[r2SCAN+rVV10] Mg3Pd4Si in P4/mmm: theoretical density = 7.23 g/cm³, energy above the lowest-energy combination of other phases = 63 meV per atom, E_coh = 4.13 eV atom⁻¹, density of states at the Fermi level = 0.35 per eV per atom
[r2SCAN meta-GGA] GdSnSbO6 in P312: theoretical density = 6.80 g/cm³, energy above the lowest-energy combination of other phases = 18 meV per atom, E_coh = 5.31 eV atom⁻¹
[r2SCAN meta-GGA] Cu15AgAl4 in P4/mmm: theoretical density = 7.92 g/cm³, energy above the lowest-energy combination of other phases = 33 meV per atom, E_coh = 3.91 eV atom⁻¹, density of states at the Fermi level = 0.32 per eV per atom
[r2SCAN meta-GGA] Ce2Co15Ga2 in R-3m: theoretical density = 8.74 g/cm³, energy above the lowest-energy combination of other phases = 94 meV per atom, E_coh = 4.52 eV atom⁻¹, density of states at the Fermi level = 0.71 per eV per atom